First-principles data

## baddeleyite (ZrO2), N_i center, in its lowest form at each charge
HSE06 results
remark: the supercell may bias an open shell's anisotropy; not checked against measurements
ε(+2/+1) − E_VBM at ΔV/V = -1.5% (hydrostatic): 2.071 eV
ε(+2/+1) − E_VBM at ΔV/V = +1.5% (hydrostatic): 2.175 eV
(+2/+1) charge transition level above the VBM at -2% biaxial strain in the (001) plane: 2.141 eV
(+2/+1) charge transition level above the VBM at +2% biaxial strain in the (001) plane: 2.172 eV
defect level E(+2/+1) − E_v, uniaxially stressed along [100] to -1% strain: 2.112 eV
defect level E(+2/+1) − E_v, uniaxially stressed along [100] to +1% strain: 2.117 eV

## diamond (C), nearest-neighbor v_C–Ge_C pair, in its lowest form at each charge
HSE06 results
ε(0/-1) − E_VBM at ΔV/V = -1.5% (hydrostatic): 1.943 eV
ε(0/-1) − E_VBM at ΔV/V = +1.5% (hydrostatic): 1.930 eV
E_v-referenced 0/-1 charge-state transition energy at -2% biaxial strain in the (001) plane, most favourable orientation: 1.727 eV
E_v-referenced 0/-1 charge-state transition energy at +2% biaxial strain in the (001) plane, most favourable orientation: 1.609 eV
defect level E(0/-1) − E_v in the most stable orientation, uniaxially stressed along [110] to -1% strain: 1.878 eV
defect level E(0/-1) − E_v in the most stable orientation, uniaxially stressed along [110] to +1% strain: 1.829 eV